Computed values

Compound & Symmetry & System & Theory & Remark & Result \\
\hline
Ni₇TaAs₂ & I4/mmm & neutral tantalum antisite on the nickel site (12-fold site), 50 atoms/cell & DFT-r2SCAN & - & density of states within about 0.4 eV of the Fermi level 0.597 states/eV per atom \\
CrTa₃Se₈ & P6̄m2 & neutral selenium interstitial, 36 atoms/cell & rVV10 & not the ground state & density of states within about 0.4 eV of the Fermi level 0.652 states/eV per atom; spin polarisation near the Fermi level 9.77 %; net spin moment of the cell 6.327 μB; largest spin moment on one atom 2.259 μB \\